Simulation summary

compound	symmetry	case	functional	result
CaNiAl2	Cmcm, orthorhombic	wavelength: 633, thickness: 10	PBEsol, from the optical spectrum	plasma energy of the free electrons 4.62 eV
NbNi2Si2	I4/mmm, tetragonal	-	PBE	spin polarisation of the current, negative for the minority spin 0.0 %